ZnZrCl₆ (No. 163) by r2SCAN+rVV10 => E_form -1.88 eV/atom